Task: estimate the r2SCAN on a learned potential's paths result for migration of the oxygen vacancy in orthorhombic CaTa2O6 (calcium metatantalate) (space group Pnma) (ion charge: -2, path: the easiest).
Answer: migration energy barrier 0.96 eV